formula & system & theory & remark & energy relative to the average O site, charge +2 [eV] \\
\hline
V_O defect in amorphous InGaZnO4 & mean over O sites bonded to 2 In + 1 Ga + 1 Zn & r2SCAN & a learned potential made the glass; not checked against measurements & 0.06 \\